First-principles data

## Mg3ZnSe4 in Pm-3m, no. 221
PBEsol results
remark: without LO-TO splitting
highest optical phonon frequency at Γ: 251 cm⁻¹

## HgZnSSe in R3m, no. 160, 2 GPa
SevenNet-l3i5+D3(BJ) (machine-learned potential) results
remark: without LO-TO splitting
highest optical phonon frequency at Γ: 288 cm⁻¹

## Mg2GaVP4 in I-4, no. 82, (100) in-plane biaxial strain of +2%, no out-of-plane cell relaxation
r2SCAN results
remark: without LO-TO splitting
highest optical phonon frequency at Γ: 400 cm⁻¹

## rock salt LaS in Fm-3m, no. 225, +2% (001) biaxial strain
PET-OMat-S (machine-learned potential) results
remark: without LO-TO splitting
highest optical phonon frequency at Γ: 257 cm⁻¹